Calculated properties

According to rev-vdW-DF2, the band of the O-H stretch of hydrogen-bonded OH bonded to Si (one mode per cell) at the reacting site after the step O-H* + (O)2MoCl3* → (O)3MoCl2* + HCl (earlier: MoCl5 binds at O-H and loses Cl as HCl, then the grafted group loses Cl as HCl to another O-H) on a-SiO2 surface at a coverage of 4.1 OH/nm² (slab model with a cell area of 1.5 nm²) (remark: such values missed their lab check in r2SCAN+rVV10; one small patch, and a learned potential made the glass; the product may have lower forms) has a harmonic vibrational frequency of 3469 cm^-1.